DFT results

r2SCAN+rVV10 predicts that the (101) monoclinic ZrSeS₂ surface in P2₁/m (top layer S, then ZrS, Se and S) has an outer atoms move out from slab middle (S) of -0.10 Å.
r2SCAN+U predicts that the (100) surface of BaNiF4 in Cmc21 (ending in half a plane of BaNiF4 over BaNiF4) has an outer atoms move out from slab middle (Ni) of -0.21 Å and an outer atoms move out from slab middle (Ba) of -0.11 Å.